Computed values

HSE06 ΔSCF run on a-HfO₂/a-SiO₂ stack, Hf atom (bonded to 8 O at 2.03 to 2.80 Å; bonded to the added O; 2.1 Å into the amorphous HfO2 from the interface) at interstitial O (charge -2; 2.8 Å into the amorphous HfO2 from the interface) in a stack (remark: atoms' shifts narrowly missed their lab check; one small model of the interface; includes a wider rearrangement of the stack; atoms move off their sites; the frozen core made Hf's shifts 21% too large in test molecules) finished: change in the same atom's Hf 4f binding energy on introducing the defect = -0.89 eV